{"compound": "Sr3AgO4", "space_group": "P4/mmm", "method": "DFT-r2SCAN", "mean Bader charge (Ag) [e]": 0.75, "mean Bader charge (Sr) [e]": 1.54, "mean Bader charge (O) [e]": -1.34}
{"compound": "Sr₂Au₄In₃Ga", "space_group": "P4̄m2", "method": "DFT-r2SCAN", "mean Bader charge (Sr) [e]": 1.45, "mean Bader charge (Au) [e]": -1.08, "mean Bader charge (In) [e]": 0.40, "mean Bader charge (Ga) [e]": 0.24}
{"compound": "SbOF₃", "space_group": "Cmcm", "method": "r2SCAN+rVV10", "mean Bader charge (Sb) [e]": 3.37, "mean Bader charge (O) [e]": -1.29, "mean Bader charge (F) [e]": -0.70}
{"compound": "CsTlSiTeSe₂", "space_group": "C2/m", "method": "r2SCAN+rVV10", "mean Bader charge (Cs) [e]": 0.80, "mean Bader charge (Tl) [e]": 0.55, "mean Bader charge (Si) [e]": 1.68, "mean Bader charge (Te) [e]": -0.68, "mean Bader charge (Se) [e]": -1.17}
{"compound": "ScMnCoC₂", "space_group": "I4̄m2", "method": "DFT-r2SCAN", "mean Bader charge (Sc) [e]": 1.64, "mean Bader charge (Mn) [e]": 0.66, "mean Bader charge (Co) [e]": 0.24, "mean Bader charge (C) [e]": -1.26}
{"compound": "BaLaCdTaO₆", "space_group": "Cm", "method": "DFT-r2SCAN", "mean Bader charge (Ba) [e]": 1.58, "mean Bader charge (La) [e]": 2.16, "mean Bader charge (Cd) [e]": 1.32, "mean Bader charge (Ta) [e]": 2.96, "mean Bader charge (O) [e]": -1.34}
{"compound": "Hf₅Fe₃", "space_group": "P4/mmm", "method": "DFT-r2SCAN", "mean Bader charge (Hf) [e]": 0.82, "mean Bader charge (Fe) [e]": -1.37}
{"compound": "sodium monogermanide (NaGe)", "space_group": "C2/c", "method": "DFT-r2SCAN", "mean Bader charge (Na) [e]": 0.82, "mean Bader charge (Ge) [e]": -0.82}
{"compound": "Rb₃Tm₂Cu₄Br₁₃", "space_group": "Pn3̄", "method": "r2SCAN+rVV10", "mean Bader charge (Rb) [e]": 0.87, "mean Bader charge (Tm) [e]": 2.01, "mean Bader charge (Cu) [e]": 0.55, "mean Bader charge (Br) [e]": -0.68}
{"compound": "RhSb₂O₆", "space_group": "P4₂/mnm", "method": "DFT-r2SCAN", "mean Bader charge (Rh) [e]": 1.39, "mean Bader charge (Sb) [e]": 2.83, "mean Bader charge (O) [e]": -1.17}
{"compound": "Rb₂AgBr₂Cl₂", "space_group": "Pmm2", "method": "r2SCAN+rVV10", "mean Bader charge (Rb) [e]": 0.86, "mean Bader charge (Ag) [e]": 0.67, "mean Bader charge (Br) [e]": -0.54, "mean Bader charge (Cl) [e]": -0.65}
{"compound": "LaNi₂Si", "space_group": "P6₃/mmc", "method": "DFT-r2SCAN", "mean Bader charge (La) [e]": 1.45, "mean Bader charge (Ni) [e]": -0.62, "mean Bader charge (Si) [e]": -0.21}
{"compound": "TiNbRu₂", "space_group": "Fm3̄m", "method": "DFT-r2SCAN", "mean Bader charge (Ti) [e]": 1.44, "mean Bader charge (Nb) [e]": 1.14, "mean Bader charge (Ru) [e]": -1.29}
{"compound": "ZrFeSi₂", "space_group": "Pnma", "method": "DFT-r2SCAN", "mean Bader charge (Zr) [e]": 1.54, "mean Bader charge (Fe) [e]": -0.65, "mean Bader charge (Si) [e]": -0.44}
{"compound": "Sc₁₂Co₆Sn", "space_group": "Im3̄", "method": "DFT-r2SCAN", "mean Bader charge (Co) [e]": -1.91, "mean Bader charge (Sn) [e]": -2.47}
{"compound": "Mn₂Au₃Zn", "space_group": "Cmmm", "method": "DFT-r2SCAN", "mean Bader charge (Mn) [e]": 0.99, "mean Bader charge (Au) [e]": -0.85, "mean Bader charge (Zn) [e]": 0.57}
{"compound": "VFePd₁₄", "space_group": "P4/mmm", "method": "DFT-r2SCAN", "mean Bader charge (V) [e]": 1.31, "mean Bader charge (Fe) [e]": 0.88, "mean Bader charge (Pd) [e]": -0.16}
{"compound": "Rb₃NaBe₂F₈", "space_group": "P3̄m1", "method": "DFT-r2SCAN", "mean Bader charge (Rb) [e]": 0.91, "mean Bader charge (Na) [e]": 0.91, "mean Bader charge (Be) [e]": 1.78, "mean Bader charge (F) [e]": -0.90}
{"compound": "C₂H₅N₃S₂", "space_group": "P2₁", "method": "r2SCAN+rVV10", "mean Bader charge (C) [e]": 0.87, "mean Bader charge (H) [e]": 0.48, "mean Bader charge (N) [e]": -1.31, "mean Bader charge (S) [e]": -0.11}
{"compound": "C₁₂H₁₆MoO₆S₄", "space_group": "P1̄", "method": "r2SCAN+rVV10", "mean Bader charge (Mo) [e]": 1.45, "mean Bader charge (H) [e]": 0.11, "mean Bader charge (C) [e]": -0.06, "mean Bader charge (O) [e]": -1.31, "mean Bader charge (S) [e]": 1.35}
{"compound": "La4Au5Ge2", "space_group": "P2/m", "method": "DFT-r2SCAN", "mean Bader charge (La) [e]": 1.61, "mean Bader charge (Au) [e]": -0.98, "mean Bader charge (Ge) [e]": -0.77}
{"compound": "CoPd₂Se₄", "space_group": "C2/m", "method": "DFT-r2SCAN", "mean Bader charge (Co) [e]": 0.58, "mean Bader charge (Pd) [e]": 0.26, "mean Bader charge (Se) [e]": -0.28}
{"compound": "La₄IrPS₂", "space_group": "P2/m", "method": "r2SCAN+rVV10", "mean Bader charge (La) [e]": 1.63, "mean Bader charge (Ir) [e]": -1.85, "mean Bader charge (P) [e]": -1.78, "mean Bader charge (S) [e]": -1.44}
{"compound": "Ba₃CuSb₂O₉", "space_group": "C2/m", "method": "r2SCAN+U", "mean Bader charge (Ba) [e]": 1.59, "mean Bader charge (Cu) [e]": 1.33, "mean Bader charge (Sb) [e]": 3.00, "mean Bader charge (O) [e]": -1.35}